Cleavage on the (211) plane of NbC (Fm-3m) (a cut that shares one atomic plane's atoms between the two sides, with C outermost on one side and Nb on the other) was studied in PBEsol on rescaled r²SCAN geometries (remark: not checked against measurements; may be of another magnetic state; this cut was chosen for its relaxed work, and a flat one may break fewer bonds), where its ideal work of separation W_sep to create two unrelaxed surfaces equals 8.66 J/m2 and its σ_max of the rigid traction–separation curve (estimated at the r²SCAN peak position) equals 55.9 GPa.

Within a mean-field microkinetic model on rev-vdW-DF2 (worse than guessing on published processes), the Co(iPr-amd)2/purge/SiH₃Cl/purge thermal ALD process for CoSi₂ on CoSi₂(111) (Si termination) (doses: 10 Pa for 2 s then 100 Pa for 10 s, with 5 s purges, iPr-amd: N,N'-diisopropylacetamidinate) (remark: this model missed its lab check; growth from the precursor alone may be false; the precursor already loosens a ligand as it lands; the model has no sink for the precursor's carbon, so any that stays limits growth; some by-products' volatility is assumed; saturation is unsure, as dense layers rebuild the surface; self-limited growth, with solid C favoured; the amount may depend on the film's assumed reach; growth that counts as self-limited may still rise with the dose) is found to have a net Co deposition per ALD cycle at 400 °C of 13 atoms/nm² and a net Si deposition per ALD cycle at 400 °C of 25 atoms/nm².

the second transition state for Si-N bond cleavage in the silicon nitride cluster model Si(NHSiH₃)₂(NH₂)-NHSiH₃ by H₃PO₄ in water (3 further explicit waters, etchant at 1 mol/L, associative path; at this point: H transfer) was studied in B3LYP-D4/C-PCM, where its distance between the central Si and the leaving N equals 1.815 angstrom and its abs(ν_imag) equals 860 cm⁻¹.

Within transition-state theory on rev-vdW-DF2//r²SCAN+rVV10, the reaction O-[C4H12NSi]* + Ti(NMe2)4 → O-Ti(NMe2)3* + [C4H12NSi]NMe2* (Ti(NMe2)4 = tetrakis(dimethylamido)titanium) at a full inhibitor layer of bis(dimethylamino)dimethylsilane (bound by SiMe2(NMe2)2 + H* → SiC4H12N* + C2H7N; 2.0 per nm²) on amorphous TiO₂ with 4.1 OH per 100 Å² of surface (1.46 nm² supercell, gas pressure 10 Pa) (remark: not checked against measurements; from a constrained structure, not a true saddle; one patch of a glass that a learned potential made; the true top may be higher; with estimated vibrations) is found to have a log10(k/s⁻¹) from the adsorbed state at 250 °C of -5.5.

Interstitial Au in monoclinic HfO2 (P21/c) (in its lowest form at each charge) was studied in HSE (remark: not checked against measurements), where its defect relaxation volume in charge state +3 at EF = E_VBM equals 14.5 Å3, its relaxation volume ΔV_rel of the +3 charge state, Fermi energy at the conduction band edge equals 14.7 Å3, its slope of defect formation energy vs. (001) biaxial tensile strain, charge state +3, Fermi level at VBM equals -250 meV/% and its strain coefficient of the formation energy for uniaxial stress along [100], tension positive, charge state q = +3, EF = VBM equals -70 meV/%.

lone gallium atom on a free-standing one-layer 1H-MoSe₂ membrane with one missing Se atom in the top face (where the adatom comes to rest after approaching the upper face) was studied in r²SCAN+rVV10 (remark: this method missed its lab check), where its height relative to the layer mid-plane (negative below) equals 1.95 angstrom.

Within ωB97M-V//ωB97X-D3(BJ), the gas-phase electron-impact dissociative ionization e + NbO₂(OH) → NbO(OH)⁺ + O + 2e (remark: not checked against measurements) is found to have a thermochemical onset at 0 K of 13.98 eV.

Within detailed balance with unit sticking on optB88-vdW//rev-vdW-DF2, c-[CH₂CH₂CH₂CH₂CH₂CH₂] adsorbed on Mo₅Si₃(110) with Si termination (remark: the same calculation in rev-vdW-DF2 missed its lab check on binding energies) is found to have a log10 k_des (s⁻¹) at 200 °C of 9.2, a log10 k_des (s⁻¹) at 300 °C of 10.2 and a log10 k_des (s⁻¹) at 400 °C of 10.8.

Ru(101̄1) with adsorbed CH₃NCCH₂ was studied in detailed balance with unit sticking on r²SCAN+rVV10//rev-vdW-DF2 (remark: the same calculation in rev-vdW-DF2 missed its lab check on binding energies), where its log10 k_des (s⁻¹) at 200 °C equals -21.1, its log10 k_des (s⁻¹) at 300 °C equals -14.1 and its log10 k_des (s⁻¹) at 400 °C equals -9.3.

An O atom (in C4H12NO3Si; bonded to H and O; accepting 2 H bonds from O, donating an H bond to O) of the adsorbed product of the step O-SiMe2(NMe2)* + O3 → O-SiMe2(NMeCH2-OOOH)* (earlier: SiMe2(NMe2)2 binds at O-H and loses NMe2 as HNMe2) on OH-terminated α-cristobalite SiO₂(101) bearing 4.9 single Si–OH groups per square nanometer (surface concentration Γ = 0.61 nm⁻²) was studied in r²SCAN ΔSCF on r²SCAN+rVV10 geometries (remark: not checked against measurements; the product may have lower forms; less sure, as electrons probably drifted into a level that the hole pulls down), where its O 1s binding energy minus that of O bonded to O in gaseous O₃ equals -2.12 eV and its final-state contribution to the O 1s core-level shift relative to O bonded to O in gas-phase O₃ equals -1.50 eV.

Within rev-vdW-DF2, the reaction SiH2Cl2* → SiHCl2* + H* on Ni/Si-terminated NiSi(111) precovered with 1.9 acac per nm² (1.54 nm² cell, acac: acetylacetonate) (remark: not checked against measurements) is found to have a surface reaction energy ΔE, each adsorbate in its own cell of -1.00 eV.

The reaction SiCl4(g) + H* → SiCl3* + HCl(g) (exchange with a surface group; the two bonds swap partners) at a surface Si atom at a step's edge on Si(001)-(2×1):H with non-rebonded SB steps (slab model with a 4.73 nm² lateral cell) was studied in HSE06-D3(BJ)//r²SCAN+rVV10 (remark: not checked against measurements), where its adsorption energy before reaction, E(adsorbed) − E(separated) equals -0.44 eV, its E(separated products) − E(separated reactants) equals 0.55 eV, its E(adsorbed products) − E(separated reactants), before desorption equals 0.33 eV and its energy of desorption of the gaseous product equals 0.22 eV.

H atom loss from gaseous AlH(AsH₃) to form Al(AsH₃) was studied in PBE0-D3(BJ)//ωB97X-D3(BJ) (remark: not checked against measurements; the neutral has a lower form), where its dissociation energy at 0 K equals 2.82 eV.

the reaction Ta(N(CH3)2)4N* + H* → Ta(N(CH3)2)3N* + HN(CH3)2* on N-terminated ε-TaN(10-11) was studied in RPBE//rev-vdW-DF2, where its transition-state energy relative to the separately adsorbed reactants equals 2.20 eV.

Within LDA on r²SCAN+rVV10 geometries, a 180° ferroelectric domain wall lying in the (112̄0) plane of wurtzite CdS (armchair polarity-inversion boundary at +3% biaxial strain across the c axis) (remark: not checked against measurements) is found to have a domain wall energy density of 110.3 mJ/m² and a Peierls barrier of the domain wall per unit area of 79.6 mJ/m².

Within transition-state theory on r²SCAN+rVV10, tricarbonyl(trimethylenemethane)ruthenium adsorbed on a full inhibitor layer of trimethoxy(propyl)silane (bound by Si(nPr)(OMe)3 → SiC6H15O3* + ½ H2; 1.8 per nm²) on bare Pt(111) (1.67 nm² cell, gas at 10 Pa) (remark: not checked against measurements; with estimated vibrations) is found to have a log10 of the equilibrium fractional coverage by the intact molecule at 250 °C, ignoring reactions of -8.8.